Calculated properties

At the r2SCAN+rVV10 level, GaN (wurtzite), Mg content 12.5% and Sn content 12.5% of cation sites (cell and ions relaxed to zero stress, single Ga₃₆Mg₆Sn₆N₄₈ SQS cell) (remark: this method missed its lab check) shows a high-frequency relative permittivity ε∞ perpendicular to c of 5.64 and an εzz^∞ (z ∥ c) of 5.87.